| Compound | Space group | Theory | Result |
|---|---|---|---|
| orthorhombic La5ScAg6 | Immm, #71 | DFT-r2SCAN | elastic tensor component C11 77.5 GPa; elastic tensor component C12 50.5 GPa; elastic tensor component C13 35.6 GPa; elastic tensor component C22 80.4 GPa; elastic tensor component C23 46.7 GPa; elastic tensor component C33 75.8 GPa |
| monoclinic Ba3Zn2Sb2As2 | C2/m, #12 | r2SCAN+rVV10 | elastic tensor component C46 4.4 GPa |
| monoclinic AgBO2 | C2/c, #15 | r2SCAN+rVV10 | elastic tensor component C46 2.9 GPa |
| orthorhombic BaRu2Ge2 | Fddd, #70 | DFT-r2SCAN | elastic tensor component C44 45.6 GPa; elastic tensor component C55 52.2 GPa; elastic tensor component C66 37.2 GPa |